{"compound": "amorphous oxide with a metal composition of In:Ga:Zn = 2:2:1", "system": "In atom (with a share of the trapped electrons; neighbours O at 2.08, 2.28, 2.32 and 2.46 Å; nearest metal Zn at 2.61 Å; 3.8 Å from the defect) at interstitial H (charge -1; as a hydroxyl; nearest metals Zn at 2.4 Å, In at 2.7 Å, In at 2.8 Å, Ga at 2.9 Å and In at 3.1 Å)", "method": "r2SCAN meta-GGA", "remark": "such values missed their lab check, which had only other elements; a learned potential made the glass; metals trap two of the electrons, and in HSE06 such forms are almost never as stable as charge +1", "¹¹⁵In quadrupole coupling C_Q (eQV_zz/h) [MHz]": -332, "asymmetry η_Q of the quadrupole coupling tensor": 0.54}
{"compound": "InGaZnO4 with an amorphous structure", "system": "In atom (bonded to 5 O; 3.79 Å from the defect) at an O vacancy (charge +2; the missing O was bonded to 2 In, 1 Ga and 1 Zn; nearest metals In at 2.3 Å, In at 2.3 Å, Zn at 2.5 Å, Ga at 2.9 Å and Ga at 3.2 Å)", "method": "LAK on r2SCAN geometries", "remark": "such values missed their lab check, which had only other elements; a learned potential made the glass", "¹¹⁵In quadrupole coupling C_Q (eQV_zz/h) [MHz]": 268}
{"compound": "amorphous oxide with a metal composition of In:Ga:Zn = 2:1:3", "system": "In atom (bonded to 6 O; 3.51 Å from the defect) at an O vacancy holding one H (charge +1; as H on metal; the missing O was bonded to 1 In and 2 Zn; nearest metals Zn at 2.0 Å, Zn at 2.2 Å, In at 2.5 Å, Zn at 3.0 Å and In at 3.1 Å)", "method": "r2SCAN meta-GGA", "remark": "such values missed their lab check, which had only other elements; a learned potential made the glass", "¹¹⁵In quadrupole coupling C_Q (eQV_zz/h) [MHz]": 210, "asymmetry η_Q of the quadrupole coupling tensor": 0.60}
{"compound": "amorphous oxide with a metal composition of In:Ga:Zn = 4:2:3", "system": "In atom (bonded to 6 O at 2.10 to 2.32 Å) (the lower in coupling of 2 such), defect-free, quenched sample 5", "method": "LAK on r2SCAN geometries", "remark": "such values missed their lab check, which had only other elements; a learned potential made the glass", "¹¹⁵In quadrupole coupling C_Q (eQV_zz/h) [MHz]": -193}
{"compound": "amorphous In-Ga-Zn oxide (In:Ga:Zn = 5:1:3)", "system": "In atom (bonded to 5 O; 2.09 Å from the defect) at an O vacancy (charge +2; the missing O was bonded to 4 In; nearest metals In at 2.1 Å, In at 2.4 Å, In at 2.5 Å, In at 2.6 Å and Zn at 3.7 Å)", "method": "r2SCAN meta-GGA", "remark": "such values missed their lab check, which had only other elements; a learned potential made the glass", "¹¹⁵In quadrupole coupling C_Q (eQV_zz/h) [MHz]": 196, "asymmetry η_Q of the quadrupole coupling tensor": 0.84}
{"compound": "amorphous In-Ga-Zn oxide (In:Ga:Zn = 1:3:6)", "system": "In atom (bonded to 6 O at 2.10 to 2.34 Å), defect-free, quenched sample 1", "method": "r2SCAN meta-GGA", "remark": "such values missed their lab check, which had only other elements; a learned potential made the glass", "¹¹⁵In quadrupole coupling C_Q (eQV_zz/h) [MHz]": -163, "asymmetry η_Q of the quadrupole coupling tensor": 0.72}
{"compound": "amorphous oxide with a metal composition of In:Ga:Zn = 1:3:2", "system": "In atom (bonded to 6 O; 3.14 Å from the defect) at interstitial H (charge -1; as H on metal; nearest metals Zn at 1.7 Å, Zn at 1.7 Å, Zn at 2.4 Å, Zn at 3.1 Å and In at 3.1 Å)", "method": "LAK on r2SCAN geometries", "remark": "such values missed their lab check, which had only other elements; a learned potential made the glass; usually not the lowest form at this charge", "¹¹⁵In quadrupole coupling C_Q (eQV_zz/h) [MHz]": -207}
{"compound": "amorphous oxide with a metal composition of In:Ga:Zn = 1:1:2", "system": "In atom (bonded to 6 O at 2.09 to 2.26 Å), defect-free, quenched sample 2", "method": "r2SCAN meta-GGA", "remark": "such values missed their lab check, which had only other elements; a learned potential made the glass; the sign means little, as η is near 1", "¹¹⁵In quadrupole coupling C_Q (eQV_zz/h) [MHz]": -216, "asymmetry η_Q of the quadrupole coupling tensor": 0.98}
{"compound": "amorphous oxide with a metal composition of In:Ga:Zn = 2:1:1", "system": "In atom (bonded to 6 O at 2.10 to 2.21 Å), defect-free, quenched sample 7", "method": "r2SCAN meta-GGA", "remark": "such values missed their lab check, which had only other elements; a learned potential made the glass", "¹¹⁵In quadrupole coupling C_Q (eQV_zz/h) [MHz]": 101, "asymmetry η_Q of the quadrupole coupling tensor": 0.47}
{"compound": "amorphous In-Ga-Zn oxide (In:Ga:Zn = 3:1:2)", "system": "In atom (bonded to 5 O; 3.98 Å from the defect) at interstitial H (charge -1; as H on metal; nearest metals Zn at 1.8 Å, In at 1.9 Å, Zn at 2.5 Å, In at 2.7 Å and Ga at 3.3 Å)", "method": "HSE06 on r2SCAN geometries", "remark": "such values missed their lab check, which had only other elements; a learned potential made the glass; usually not the lowest form at this charge; includes a lasting rearrangement of the glass", "¹¹⁵In quadrupole coupling C_Q (eQV_zz/h) [MHz]": 190}
{"compound": "a-In-Zn-O (cation ratio In:Zn = 1:5)", "system": "In atom (with a share of the trapped electrons; neighbours O at 2.13, 2.14, 2.14 and 2.21 Å; nearest metal Zn at 2.66 Å; 2.18 Å from the defect) at an O vacancy (charge 0; the missing O was bonded to 1 In and 3 Zn; nearest metals Zn at 1.6 Å, Zn at 1.7 Å, In at 2.2 Å, Zn at 2.6 Å and Zn at 3.1 Å)", "method": "r2SCAN meta-GGA", "remark": "such values missed their lab check, which had only other elements; a learned potential made the glass; the sign means little, as η is near 1", "¹¹⁵In quadrupole coupling C_Q (eQV_zz/h) [MHz]": 134, "asymmetry η_Q of the quadrupole coupling tensor": 0.93}
{"compound": "a-In-Ga-O (cation ratio In:Ga = 2:1)", "system": "In atom (bonded to 6 O; 2.52 Å from the defect) at an O vacancy holding two H (charge +2; as one H on metal and a hydroxyl; the missing O was bonded to 3 In and 1 Ga; nearest metals In at 2.1 Å, Ga at 2.1 Å, In at 2.4 Å, In at 2.6 Å and In at 3.3 Å)", "method": "r2SCAN meta-GGA", "remark": "such values missed their lab check, which had only other elements; a learned potential made the glass", "¹¹⁵In quadrupole coupling C_Q (eQV_zz/h) [MHz]": 109, "asymmetry η_Q of the quadrupole coupling tensor": 0.42}
{"compound": "amorphous In2O3", "system": "In atom (bonded to 5 O at 2.13 to 2.17 Å), defect-free, quenched sample 4", "method": "r2SCAN meta-GGA", "remark": "such values missed their lab check, which had only other elements; a learned potential made the glass", "¹¹⁵In quadrupole coupling C_Q (eQV_zz/h) [MHz]": 250, "asymmetry η_Q of the quadrupole coupling tensor": 0.61}
{"compound": "amorphous oxide with a metal composition of In:Ga:Zn = 3:2:1", "system": "In atom (bonded to 6 O; 2.94 Å from the defect) at an O vacancy holding two H (charge +2; as one H on metal and a hydroxyl; the missing O was bonded to 2 In, 1 Ga and 1 Zn; nearest metals Ga at 1.9 Å, Zn at 2.4 Å, In at 2.7 Å, In at 3.0 Å and In at 3.7 Å)", "method": "LAK on r2SCAN geometries", "remark": "such values missed their lab check, which had only other elements; a learned potential made the glass", "¹¹⁵In quadrupole coupling C_Q (eQV_zz/h) [MHz]": 171}
{"compound": "a-In-Zn-O (cation ratio In:Zn = 1:3)", "system": "In atom (bonded to 5 O; to 6 O without the defect; 2.69 Å from the defect) at an O vacancy holding one H (charge +1; as H on metal; the missing O was bonded to 3 In and 1 Zn; nearest metals Zn at 2.0 Å, In at 2.1 Å, In at 2.2 Å, In at 2.7 Å and Zn at 2.8 Å)", "method": "HSE06 on r2SCAN geometries", "remark": "such values missed their lab check, which had only other elements; a learned potential made the glass", "¹¹⁵In quadrupole coupling C_Q (eQV_zz/h) [MHz]": 168}
{"compound": "amorphous oxide with a metal composition of In:Ga:Zn = 4:1:1", "system": "In atom (bonded to 6 O; 3.24 Å from the defect) at an O vacancy holding one H (charge +1; as H on metal; the missing O was bonded to 3 In and 1 Ga; nearest metals In at 2.2 Å, In at 2.3 Å, Zn at 2.8 Å, In at 2.8 Å and Ga at 3.3 Å)", "method": "LAK on r2SCAN geometries", "remark": "such values missed their lab check, which had only other elements; a learned potential made the glass", "¹¹⁵In quadrupole coupling C_Q (eQV_zz/h) [MHz]": -177}